Simulation summary

MnRb<sub>2</sub>Br<sub>4</sub> (I4/mmm) / r²SCAN+U / average volume per atom: 35.0 Å3/atom